Computed values

Compound & Space group & Case & Theory & Surface energy [J/m²] \\
\hline
orthorhombic Ca2AuN & Cmcm & (011) facet & r2SCAN+rVV10 & 0.9 \\